Calculations on Rh5Ga6 (Immm) with r2SCAN yield an Im ε_inter at ħω = 3 eV of 11 and an Im ε_inter at ħω = 5 eV of 6.3. Calculations on Y3ScP4 (P2/c) with r2SCAN yield an Im ε_inter at ħω = 3 eV of 9.7 and an Im ε_inter at ħω = 5 eV of 8.2. Calculations on Ta2NbRh (P42/mmc) with r2SCAN yield an Im ε_inter at ħω = 0.5 eV of 83, an Im ε_inter at ħω = 0.75 eV of 71, an Im ε_inter at ħω = 1 eV of 53, an Im ε_inter at ħω = 1.25 eV of 50, an Im ε_inter at ħω = 1.5 eV of 47 and an Im ε_inter at ħω = 2 eV of 39. Calculations on ScSn2 (I41/amd) with r2SCAN yield an Im ε_inter at ħω = 0.5 eV of 107, an Im ε_inter at ħω = 0.75 eV of 62, an Im ε_inter at ħω = 1 eV of 41, an Im ε_inter at ħω = 1.25 eV of 34, an Im ε_inter at ħω = 1.5 eV of 31 and an Im ε_inter at ħω = 2 eV of 23. With r2SCAN, we obtain for Zr2NbPt (Ama2) an Im ε_inter at ħω = 0.5 eV of 71, an Im ε_inter at ħω = 0.75 eV of 53, an Im ε_inter at ħω = 1 eV of 53, an Im ε_inter at ħω = 1.25 eV of 55, an Im ε_inter at ħω = 1.5 eV of 49 and an Im ε_inter at ħω = 2 eV of 29. Calculations on Mg2NiGa6 (C2/m) with r2SCAN yield an Im ε_inter at ħω = 3 eV of 18 and an Im ε_inter at ħω = 5 eV of 4.7. With r2SCAN+rVV10, we obtain for LaScAs (P4/nmm) an Im ε_inter at ħω = 0.5 eV of 25, an Im ε_inter at ħω = 0.75 eV of 29, an Im ε_inter at ħω = 1 eV of 21, an Im ε_inter at ħω = 1.25 eV of 15, an Im ε_inter at ħω = 1.5 eV of 13 and an Im ε_inter at ħω = 2 eV of 11. Calculations on Ca4ScPd5 (P4/mmm) with r2SCAN yield an Im ε_inter at ħω = 0.5 eV of 51, an Im ε_inter at ħω = 0.75 eV of 56, an Im ε_inter at ħω = 1 eV of 46, an Im ε_inter at ħω = 1.25 eV of 29, an Im ε_inter at ħω = 1.5 eV of 14 and an Im ε_inter at ħω = 2 eV of 7.5. Calculations on Ti3Ru4Al (R-3m) with r2SCAN yield an Im ε_inter at ħω = 3 eV of 29 and an Im ε_inter at ħω = 5 eV of 13. Calculations on La4Zn (I4/mmm) with r2SCAN yield an Im ε_inter at ħω = 0.5 eV of 41, an Im ε_inter at ħω = 0.75 eV of 38, an Im ε_inter at ħω = 1 eV of 36, an Im ε_inter at ħω = 1.25 eV of 40, an Im ε_inter at ħω = 1.5 eV of 35 and an Im ε_inter at ħω = 2 eV of 23. With r2SCAN, we obtain for PdCu2Ag (Fm-3m) an Im ε_inter at ħω = 3 eV of 8.5 and an Im ε_inter at ħω = 5 eV of 4.3. With r2SCAN+rVV10, we obtain for Y3Te4 (I4/mmm) an Im ε_inter at ħω = 3 eV of 6.3 and an Im ε_inter at ħω = 5 eV of 6.9. Calculations on La4GeTe3 (I4/mmm) with r2SCAN+rVV10 yield an Im ε_inter at ħω = 0.5 eV of 8.3, an Im ε_inter at ħω = 0.75 eV of 4.2, an Im ε_inter at ħω = 1 eV of 2.7, an Im ε_inter at ħω = 1.25 eV of 4.6, an Im ε_inter at ħω = 1.5 eV of 6.9 and an Im ε_inter at ħω = 2 eV of 7.1. Calculations on Hf2ZrAl2 (P4/mbm) with r2SCAN yield an Im ε_inter at ħω = 3 eV of 12 and an Im ε_inter at ħω = 5 eV of 9.6. Calculations on Y2RhCu (Fm-3m) with r2SCAN yield an Im ε_inter at ħω = 3 eV of 7.5 and an Im ε_inter at ħω = 5 eV of 11. Calculations on La2RhGa5 (Cmcm) with r2SCAN yield an Im ε_inter at ħω = 0.5 eV of 71, an Im ε_inter at ħω = 0.75 eV of 59, an Im ε_inter at ħω = 1 eV of 49, an Im ε_inter at ħω = 1.25 eV of 40, an Im ε_inter at ħω = 1.5 eV of 33 and an Im ε_inter at ħω = 2 eV of 23. Calculations on ZrNi9Zn2 (P4/mmm) with r2SCAN yield an Im ε_inter at ħω = 3 eV of 15 and an Im ε_inter at ħω = 5 eV of 6.9. Calculations on Sr2Pt4Zn3Sn (P-4m2) with r2SCAN yield an Im ε_inter at ħω = 0.5 eV of 63, an Im ε_inter at ħω = 0.75 eV of 58, an Im ε_inter at ħω = 1 eV of 34, an Im ε_inter at ħω = 1.25 eV of 31, an Im ε_inter at ħω = 1.5 eV of 29 and an Im ε_inter at ħω = 2 eV of 15. With r2SCAN, we obtain for YNb2Fe2 (I4/mmm) an Im ε_inter at ħω = 3 eV of 23 and an Im ε_inter at ħω = 5 eV of 9.8. Calculations on AgAu5Zn2 (Pbam) with r2SCAN yield an Im ε_inter at ħω = 0.5 eV of 97, an Im ε_inter at ħω = 0.75 eV of 42, an Im ε_inter at ħω = 1 eV of 17, an Im ε_inter at ħω = 1.25 eV of 9.3, an Im ε_inter at ħω = 1.5 eV of 5.9 and an Im ε_inter at ħω = 2 eV of 4.4. With r2SCAN, we obtain for MgPt7As2 (I4/mmm) an Im ε_inter at ħω = 3 eV of 13 and an Im ε_inter at ħω = 5 eV of 7.2. With r2SCAN, we obtain for Au4AlSn5 (C2/m) an Im ε_inter at ħω = 0.5 eV of 126, an Im ε_inter at ħω = 0.75 eV of 71, an Im ε_inter at ħω = 1 eV of 55, an Im ε_inter at ħω = 1.25 eV of 40, an Im ε_inter at ħω = 1.5 eV of 31 and an Im ε_inter at ħω = 2 eV of 22. With r2SCAN, we obtain for ScPtSi (P-62m) an Im ε_inter at ħω = 3 eV of 12 and an Im ε_inter at ħω = 5 eV of 11. Calculations on ZrPdPtZn (F-43m) with r2SCAN yield an Im ε_inter at ħω = 3 eV of 11 and an Im ε_inter at ħω = 5 eV of 13. Calculations on Ba2Pt4Ga3Bi (P-4m2) with r2SCAN yield an Im ε_inter at ħω = 0.5 eV of 71, an Im ε_inter at ħω = 0.75 eV of 48, an Im ε_inter at ħω = 1 eV of 33, an Im ε_inter at ħω = 1.25 eV of 28, an Im ε_inter at ħω = 1.5 eV of 25 and an Im ε_inter at ħω = 2 eV of 15. Calculations on La5PdIn4 (P4/mmm) with r2SCAN yield an Im ε_inter at ħω = 0.5 eV of 63, an Im ε_inter at ħω = 0.75 eV of 43, an Im ε_inter at ħω = 1 eV of 32, an Im ε_inter at ħω = 1.25 eV of 25, an Im ε_inter at ħω = 1.5 eV of 23 and an Im ε_inter at ħω = 2 eV of 22. With r2SCAN, we obtain for Cu5Zn8 (I-43m) an Im ε_inter at ħω = 0.5 eV of 20, an Im ε_inter at ħω = 0.75 eV of 20, an Im ε_inter at ħω = 1 eV of 31, an Im ε_inter at ħω = 1.25 eV of 55, an Im ε_inter at ħω = 1.5 eV of 67 and an Im ε_inter at ħω = 2 eV of 24. Calculations on Ti2Pd2Au3 (C2/m) with r2SCAN yield an Im ε_inter at ħω = 3 eV of 17 and an Im ε_inter at ħω = 5 eV of 8.0. Calculations on Cs2HgCl (Cmcm) with r2SCAN+rVV10 yield an Im ε_inter at ħω = 3 eV of 0.90 and an Im ε_inter at ħω = 5 eV of 1.2. With r2SCAN, we obtain for Sc4Ir2Ag (R-3m) an Im ε_inter at ħω = 3 eV of 12 and an Im ε_inter at ħω = 5 eV of 9.8. Calculations on Sc3MgRu2 (P4/mmm) with r2SCAN yield an Im ε_inter at ħω = 3 eV of 12 and an Im ε_inter at ħω = 5 eV of 9.0. With r2SCAN, we obtain for quasi-skutterudite Sr3Rh4Sn13 (Pm-3n) an Im ε_inter at ħω = 3 eV of 18 and an Im ε_inter at ħω = 5 eV of 7.0.